Simulation summary

monoclinic Rh$_{4}$TiHf$_{3}$Ge$_{4}$ (space group Pm, monoclinic)
functional: DFT (r2SCAN)
ΔE$_{f}$: -0.90 eV/atom

PdFeCo6 (space group Cmmm)
functional: PET-OMat-S (machine-learned potential)
ΔE$_{f}$: 0.04 eV/atom